Compound, Space group, System, Method, Remark, Isotropic HFCC of ²⁹Si [MHz], Axial spin-dipolar term b of the ²⁹Si A-tensor (A∥ = a_iso + 2b) [MHz]
c-silicon, -, "In_Si-Fe_i pair, charge 0, spin 3/2, about C2v symmetry, nucleus: Si with 4 Si at 2.35 to 2.39 Å and 1 Fe at 2.81 Å, 2.81 Å from the atom with the most spin", PBEsol on HSE06 geometries, the isotropic part lacks core polarization, -4.45, 0.79
4H-silicon carbide, -, "point defect Fe_i, 4H polytype, charge +1, spin 3/2, about C3v symmetry, nucleus: Si with 4 C at 1.81 to 2.01 Å and 1 Fe at 2.15 Å, 2.15 Å from the atom with the most spin, mean of 3 alike", DD-PBE0 on HSE06 geometries, the isotropic part lacks core polarization, 7.62, -0.67
low quartz (silica), -, "As_Si-H_i pair, charge +1, spin 1/2, about C1 symmetry, nucleus: Si with 4 O at 1.60 to 1.65 Å, 3.19 Å from the atom with the most spin", hybrid DFT (HSE06), this charge is never the stable one; the isotropic part lacks core polarization, -15.4, -1.50
β-silicon nitride, -, "point defect N_Si, charge -2, spin 1/2, about C1 symmetry, nucleus: Si with 4 N at 1.72 to 1.78 Å, 2.6 Å from the atom with the most spin", PBEsol on HSE06 geometries, the isotropic part lacks core polarization, 2.30, -0.93
zinc-blende SiGe, F-43m, "vacancy of Si, an ordered alloy, charge -1, spin 3/2, about Td symmetry, nucleus: Si with 4 Ge at 2.40 to 2.41 Å, 4.76 Å from the atom with the most spin, mean of 12 alike", DD-PBE0 on HSE06 geometries, the isotropic part lacks core polarization, 0.83, -0.13
sinoite (disilicon dinitride oxide), -, "Al_Si-V_O pair, charge 0, spin 1/2, about C1 symmetry, nucleus: Si with 1 O at 1.62 Å and 3 N at 1.72 to 1.74 Å, 3.02 Å from the atom with the most spin", r2SCAN on HSE06 geometries, this charge is never the stable one; the isotropic part lacks core polarization, -12.4, -1.36